Within harmonic transition-state theory on optB88-vdW//rev-vdW-DF2, cleavage of SiH2I2* into SiHI2* + H* on a NiSi2(111) slab terminated by Si and pre-covered by 7.8 CO per nm² (A = 1.15 nm²) (remark: the same calculation in rev-vdW-DF2 missed its lab check on clean surfaces' barriers; the layer has a lower arrangement that the search missed; the surface itself rearranges; counts from the reactant's rearranged layer; the top may be too high, as its layer is in a higher form than the reactant's; the layer is metastable) is found to have a log10 of the probability of reaction per impinging gas molecule at 300 °C, provided the layer does not block it of -8.2. the reaction Ir(hfac)(CO)2* → Ir(hfac)(CO)* + CO* on Ir(111) precovered with 4.3 C2H5 per nm² (1.61 nm² cell, hfac: hexafluoroacetylacetonate) was studied in harmonic transition-state theory on optB88-vdW//rev-vdW-DF2 (remark: the same calculation in rev-vdW-DF2 missed its lab check on clean surfaces' barriers; may be too fast, as any rise to the separated fragments isn't counted), where its log10(k_1/s⁻¹), forward step, T = 200 °C equals 10.1, its log10(k_1/s⁻¹), forward step, T = 300 °C equals 10.6 and its log10(k_1/s⁻¹), forward step, T = 400 °C equals 11.0. Within optB86b-vdW on r2SCAN geometries, TiSi in Pnma is found to have an E_f of -0.8 eV per atom. Measurements on TiSi (orthorhombic, Pnma) find a formation enthalpy of -39.2 kcal/mol. Within PW6B95-D3(BJ)//ωB97X-D3(BJ), the prereaction complex for the ligand exchange RhCl(PF3)2(g) + SiH(CH3)3(g) → RhH(PF3)2(g) + SiCl(CH3)3(g) (spin-zero state) (remark: not checked against measurements) is found to have a H_rel (298 K, separated reactants as zero) of -100.1 kJ/mol. Within one-shot HSE06 on r2SCAN+rVV10 orbitals and geometries, a freestanding AlN thin film with (0001) orientation and 7 cation layers derived from the wurtzite structure (P63mc) (2×2 supercell, 3 × (OH⁻ on the +P face, H⁺ on the −P face), 1 In_Al per 33 Å² cell in the outermost −P cation layer) (remark: not checked against measurements; sensitive to the arrangement of H; the k-mesh can miss a band edge) is found to have an ionisation energy E_I on the P+ side of 6.02 eV, an ionization potential of the negatively polarized surface of 4.14 eV, an electron affinity χ of the positively poled surface of 2.81 eV, an EA (negative polar face) of 0.92 eV and a computed bandgap energy (counting any surface states) of 3.2 eV. A Mg-on-Ga substitution in alpha-Ga2O3 (defect charge +1, conc. 1E20 cm-3, w/o free-carrier scattering, directional avg.) was studied in r2SCAN + T-matrix and Boltzmann transport (remark: this method missed its lab check on dopants that give free carriers; the defect's scattering is probably a little low), where its relative lowering of the 300 K lattice thermal conductivity equals 14 % and its 300 K thermal resistivity rise due to defects equals 9.9 m K/kW. The reaction ZnEt* → Zn* + Et* (further dissociation; following ZnEt2 → ZnEt* + Et*; the grafted Zn is bonded to two O of the surface) on clean (101) facet of anatase TiO2 (surface supercell of 1.16 nm²) was studied in HSE06-D3(BJ)//r2SCAN+rVV10 (remark: not checked against measurements; a lower path may exist), where its E_a equals 1.27 eV and its ΔE‡_rev equals 0.02 eV. Within HISS, Ge on Si's site near the interface of SiO2 on Si0.75Ge0.25(001) strained to Si (3.3 Å deep in the a-SiO2 layer measured from interface 2, bonded to 4 O) (remark: one site in one model; shallow levels aren't counted) is found to have an equilibrium defect charge state across the full band gap of Si0.75Ge0.25 of 0.00 e. A Se-on-P substitution next to a P antisite on the In site in zincblende InP (charge +1, C3v symmetry, local vibrational mode: the 2nd highest of 5) was studied in HSE06 at r2SCAN's lattice (remark: may lie within the host's longitudinal optical band), where its harmonic vibrational frequency (64-site supercell, single k-point) equals 370 cm^-1. The recoil ejection of GeCl2 from the surface of initially clean asymmetric-dimer Ge(100)-p(2×2) with Cl added to a coverage of 12.5 × 10¹⁴ atoms/cm² (1.28 nm² cell, 0 K, initial velocity along the outward normal given to the whole GeCl2 unit, which is anchored by 2 Ge-Ge bonds and whose Ge sits 1.46 Å below the top atom) was studied in HSE06 on r2SCAN geometries (remark: the same calculation in r2SCAN missed its lab check on differences between elements' cohesive energies), where its rigid separation energy of neutral GeCl2 from the surface (no atoms relaxed) equals 2.19 eV. The Mo interstitial in wurtzite GaN (charge +2, spin 1, about Cs symmetry, nucleus: Ga with 4 N at 1.93 to 1.96 Å, 3.88 Å from the atom with the most spin) was studied in PBEsol on HSE06 geometries (remark: the isotropic part lacks core polarization), where its isotropic hf interaction constant a of ⁶⁹Ga equals 41.9 MHz and its axial hyperfine coupling constant b of ⁶⁹Ga (with A∥ = a + 2b) equals 2.46 MHz. HNMe2 adsorbed on bare tetragonal SrTiO3(001), SrO-ended (non-dissociative adsorption, θ = 0.83 nm⁻²) was studied in rev-vdW-DF2//r2SCAN+rVV10 (remark: the real surface's reconstruction is left out), where its electronic adsorption energy ΔE_ads, exothermic negative equals -0.79 eV. the first intermediate in the aqueous cleavage of the Si-O bond of Si(OH)F2-OSiH3 (a cluster model of SiO2) by HF (6 further explicit waters, etchant at 1 mol/L, associative path; at this point: adduct) was studied in ωB97M-V/SMD//B3LYP-D4, where its Wiberg bond order between the central Si and the leaving O equals 0.66, its net atomic charge of the silicon centre from intrinsic atomic orbitals equals 2.00 e and its leaving O atom charge (IAO) equals -1.01 e. An In atom (bonded to 6 O; 3.31 Å from the defect) at interstitial H (charge -1; as H on metal; nearest metals Zn at 1.6 Å, In at 1.9 Å, In at 3.1 Å, In at 3.3 Å and Zn at 3.5 Å) in In-Ga-Zn oxide (amorphous, 2:1:3 metal atomic ratio) was studied in HSE06 on r2SCAN geometries (remark: such values missed their lab check, which had only other elements; a learned potential made the glass; usually not the lowest form at this charge), where its indium-115 quadrupolar coupling C_Q equals 234 MHz. Within harmonic transition-state theory on RPBE//rev-vdW-DF2, the reaction HCN* → CH* + N* on Si-terminated NbSi2(10-12) precovered with 3.9 Cl per nm² (1.53 nm² cell) (remark: the barrier may be far too high, as the path may not begin at the reactant's lowest pose) is found to have a log10(k_1/s⁻¹), forward step, T = 200 °C of 2.0, a log10(k_1/s⁻¹), forward step, T = 300 °C of 4.0, a log10(k_1/s⁻¹), forward step, T = 400 °C of 5.4 and a base-10 logarithm of the per-site reverse rate constant in s⁻¹ at 300 °C and unit coverages of -4.1. Within r2SCAN, nitrogen substituting for silicon with added hydrogen close to the interface between Si3N4 and Si(001) (9.0 Å from interface 2 on the Si side) (remark: one site in one model; the passivant doesn't stay bonded at the defect; not checked against measurements) is found to have a H binding energy at fixed charge state q = 0 (free-atom reference, positive = bound) of 3.01 eV, a binding energy relative to an isolated H atom with the Fermi level at the Si valence band maximum (positive = bound) of 3.01 eV, a BE relative to gas-phase atomic H (E_F = (E_C + E_V)/2 of Si, positive = favorable binding) of 3.01 eV and a binding energy relative to an isolated H atom with the Fermi level at the Si conduction band minimum (positive = bound) of 2.88 eV.